DFT results

Crystal & Space group & System & Method & Remark & Result \\
\hline
Cu$_{3}$TaTe$_{3}$Se & R3m & -2.4% biaxial strain in the (10-10) plane & PET-OMat-S+D3(BJ) (machine-learned potential) & - & energy difference ΔE with respect to the unstrained lattice 6.613 meV per atom; average in-plane normal stress (+ tensile, − compressive) -1.997 GPa \\
In2AlGaAs4 & Pm & +2.25% biaxial strain in the (010) plane & PBE & - & longest In bond length in the first coordination shell 2.712 Å; ε$_{⊥}$ (normal to the (010) plane) -1.325 % \\
Zr$_{2}$CSn MAX phase & - & -0.75% biaxial strain in the (0001) plane & SCAN & - & mean density of states in a window of roughly ±0.2 eV centred on E$_{F}$ 0.391 states/eV per atom \\
MgZn$_{4}$S$_{5}$ & R3m & -3% biaxial strain in the (0001) plane & PBEsol & - & mean atomic volume 19.1 Å³ per atom \\
MnPbO$_{3}$ & R3c & - & PBE & not the ground state & mean density of states in a window of roughly ±0.4 eV centred on E$_{F}$ 0.282 states/eV per atom; spin polarization near E$_{F}$ 86.11 %; maximum local spin moment 2.870 μB \\
PtNi3Al4 & Pm & - & PBEsol & - & mean density of states in a window of roughly ±0.2 eV centred on E$_{F}$ 0.342 states/eV per atom \\
TbYNi4 & F-43m & +2% biaxial strain in the (001) plane & PBEsol & - & mean atomic volume 14.8 Å³ per atom \\
RbLiTa$_{2}$O$_{6}$ & Cmmm & on the lattice of KLiTa2O6 & PBE & - & calculated smallest direct gap 2.119 eV \\
LuTaO4 & P-4m2 & - & r2SCAN & doubtful & m$_{e}$* 0.73 m₀ \\
fcc molybdenum & - & - & PET-OMat-S (machine-learned potential) & doubtful: the cell is unstable against strain in DFT & elastic stiffness constant C$_{11}$ 135.0 GPa; elastic stiffness constant C$_{12}$ 279.1 GPa; elastic stiffness constant C$_{44}$ -11.87 GPa \\
MnFe$_{3}$ & C2/m & at 2 GPa & LDA & - & net magnetization 0.00 μ_B/atom \\
PbNbAsO$_{6}$ & P312 & - & r2SCAN & without LO-TO splitting & top zone-centre optical mode 739 cm-1 \\